First-principles data

vacant Si site near the boundary between Si2N2O and a Si(001) substrate, depth 7.8 Å in Si (interface 1), site coordinated by 4 Si by DFT-HSE06 (remark: one site in one model; a nearby site is lower; a lower state of another sort isn't counted; this method missed its lab check) -> 0/-1 CTL referenced to the VBM of amorphous Si2N2O 2.24 eV, separation between the amorphous Si2N2O conduction-band edge and the 0/-1 trap level, EC − Et 2.77 eV, -1/-2 trap level above the silicon valence band edge 0.99 eV, E_CBM(Si) − ε(-1/-2) 0.14 eV, -1/-2 CTL referenced to the VBM of amorphous Si2N2O 2.46 eV, separation between the amorphous Si2N2O conduction-band edge and the -1/-2 trap level, EC − Et 2.54 eV